We ran r2SCAN on Y4NiGa in P21/m and found that its number of 4d electrons per yttrium atom in filled states is 2.0, its EF-referenced center of mass of the occupied Y 4d partial DOS is -1.33 eV, its number of 3d electrons per nickel atom in filled states is 8.8, its EF-referenced center of mass of the occupied Ni 3d partial DOS is -1.96 eV, its number of 4s electrons per gallium atom in filled states is 1.2 and its EF-referenced center of mass of the occupied Ga 4s partial DOS is -5.99 eV.

We ran r²SCAN+U on orthorhombic CaMoNiO9P2 in Pnma and found that its B/G ratio is 1.96, its longitudinal elastic wave velocity (vl) is 6.02 km s⁻¹, its shear-wave speed cs is 3.32 km s⁻¹, its mean sound velocity vm is 3.70 km s⁻¹, its θD is 476 K and its minimal lattice thermal conductivity (k_min) is 1.3 W m-1 K-1.

We ran r2SCAN on orthorhombic Ga2NiTb in Cmcm and found that its elastic constant C11 is 186 GPa, its elastic constant C12 is 76.9 GPa, its elastic constant C13 is 102 GPa, its elastic constant C22 is 136 GPa, its elastic constant C23 is 45.6 GPa and its elastic constant C33 is 170 GPa.

We ran r2SCAN on W3FeB4 in Pmm2 and found that its incompressibility is 322 GPa.

When monoclinic GeSe4Tl4 in C2/c is calculated with r²SCAN+rVV10, the hole effective mass at 4° from the c axis is 0.52 m0, the hole effective mass along the b axis is 0.75 m0 and the hole eff. mass (4° from bc-plane normal) is 1.0 m0.

We ran r2SCAN on FeRh2Al8 in Immm (remark: metallic, and in good metals electrons carry most of the heat) and found that its B/G ratio is 1.69, its longitudinal elastic wave velocity (vl) is 7.01 km s⁻¹, its shear-wave speed cs is 4.03 km s⁻¹, its mean sound velocity vm is 4.48 km s⁻¹, its θD is 546 K and its minimal lattice thermal conductivity (k_min) is 1.4 W m-1 K-1.

When trigonal Ag2Cs3F9Sc in P-3m1 is calculated with r2SCAN, the average volume per atom is 17.8 Å3/atom.

When Ba2Ti6O11N2 in Cm is calculated with r²SCAN shifted to the HSE06 gap, the static index of refraction (electronic only) is 2.32, the ion-clamped dielectric constant is 5.39, the n at 589 nm is 2.44, the birefringence Δn at long wavelengths is 0.127, the birefringence Δn at 589 nm is 0.178 and the V-number is 15.